First-principles data

MgScSe2I (space group I-4m2), at 1.5 GPa
functional: r2SCAN
theoretical minimum direct band gap: 2.296 eV

Mn3ReO6 (space group P-1)
functional: r2SCAN
magnetic moment: 0.40 μB/atom

CrBiO4 (space group Cmcm)
functional: PBE
density ρ: 6.809 g/cm³
mean nearest-neighbour distance: 1.916 Å
cell parameter a: 5.279 Å
cell length b: 10.26 Å
lattice parameter c: 5.853 Å
average nearest-neighbor distance at the 4-coordinate Bi site: 2.271 Å

Fe (space group Im-3m), (110)-layered antiferromagnetic order
functional: LDA
magnetic moment: 0.00 μB/atom
experiment: Fe (Im-3m): saturation moment per atom = 2.2 μB (bulk)

Fe2PtPd (space group Pmmm)
functional: PBE
magnetic moment: 1.64 μB/atom

GaAlPAs (space group Pmm2), -0.5% equibiaxial strain in (001)
functional: PBEsol
softest optical mode frequency at q = 0 (negative if unstable): 59.71 cm^-1
orientationally averaged electronic relative permittivity εr,∞: 10.46
long-wavelength index of refraction (isotropic average): 3.233

ScYAlN3 (space group P3m1)
functional: PBE
bulk modulus B0: 190 GPa

CoCl2, atomically thin sheet, uniaxial Δa/a0 = +1.5% at fixed transverse dimensions, with a the shortest lattice vector
functional: PBEsol
magnetic moment: 1.00 μB/atom

ordered W0.25Mo0.75N (space group C2/m), +1.2% equibiaxial strain in (100)
functional: PET-MAD-S 1.6 (machine-learned potential)
total energy per atom referenced to zero strain: 4.029 meV atom⁻¹
mean in-plane normal stress in the tension-positive convention: 5.461 GPa

Ga3ScO6 (space group R3)
functional: MACE-MPA-0+D3(BJ) (machine-learned potential)
average volume per atom: 10.3 Å³/atom

HgCdSeTe (space group I-4m2)
functional: PBEsol
average volume per atom: 31.5 Å³/atom

YAl2InN4 (space group P2/m)
functional: HSE06
theoretical minimum direct band gap: 2.701 eV